Task: estimate the HSE06@PBE result for a beta-trisilicon tetranitride(0001) slab [P6_3/m] (5.8 Å slab).
Answer: electron affinity 3.3 eV
Experimentally, Si3N4 (amorphous) has an electron affinity of 2.1 eV.